{"compound": "tetragonal BaCaH2N2", "space_group": "No. 109", "method": "PBEsol+D3", "electron effective mass [m_0]": 0.30}
{"compound": "RbTaSe2", "space_group": "P-6m2", "method": "DFT-PBEsol", "electron effective mass [m_0]": 0.53}